Calculations on Hg2SnSiP4 (space group I-4) with DFT (PBEsol) yield an energy of formation of -0.04 eV/atom.